Al2AsPO8 (I-4) was studied in MACE-MPA-0 (machine-learned potential), where its bulk modulus equals 23 GPa.